Calculated properties

compound  case  functional  remark  result
fluorinated β-Ga<sub>2</sub>O<sub>3</sub>(010) with 2.9 terminal F/nm² and 8.7 bridging F/nm²  surface Ga atom (bonded to 2 O and 2 F, and to Cl of the adsorbate; 1.2 Å below the adsorbate-free surface's top heavy atom; one of 2 alike) beside reacted SiMe3Cl (split into C3H9Si (on F) and Cl (on Ga)), adsorbed at a surface density of 0.73 × 10¹⁴ per cm²  HSE06 ΔSCF on r²SCAN+rVV10 geometries  its lab check passed, but had no case like this; the surface is metastable, as it has a lower form; other products may be lower  core-level Ga 2p3/2 binding-energy shift (relative to the substrate's own line) 0.91 eV
bare Pd(111) surface  Ga atom (in C2H5Ga; bonded to C, and to 3 Pd of the surface) of reacted GaEt3 (split into C2H5Ga (on Pd) and 2 × C2H5 (on Pd)), adsorbed at a surface density of 0.95 × 10¹⁴ per cm²  RPBE ΔSCF on r²SCAN+rVV10 geometries  not checked against measurements; other products may be lower  core-level Ga 2p3/2 binding-energy shift (relative to Ga bonded to 3 C in gaseous GaEt3, after adding the adsorbate-free surface's work function) -1.32 eV
clean GaAs(110)  surface Ga atom (bonded to 3 As, and to C of the adsorbate; 0.3 Å below the adsorbate-free surface's top heavy atom) beside intact adsorbed AlMe3, adsorbed at a surface density of 0.74 × 10¹⁴ per cm²  PBEsol ΔSCF on r²SCAN+rVV10 geometries  its lab check passed, but had no case like this  core-level Ga 2p3/2 binding-energy shift (relative to the substrate's own line) -0.33 eV
bare GaN(10-10)  Ga atom (in CH3Ga; bonded to C, and to 2 N and Ga of the surface) of reacted GaMe3 (split into CH3Ga (on Ga and N) and 2 × CH3 (on Ga)), coverage 1.01 per nm²  HSE06 ΔSCF on r²SCAN+rVV10 geometries  not checked against measurements; other products may be lower  core-level Ga 2p3/2 binding-energy shift (relative to Ga bonded to 3 C in gaseous GaMe3) 0.00 eV